Calculated properties

cristobalite-type BPO$_4$ (-1.5% uniaxial strain parallel to [110]) was studied in PBE (remark: without LO-TO splitting), where its top zone-centre optical mode equals 1087 cm-1.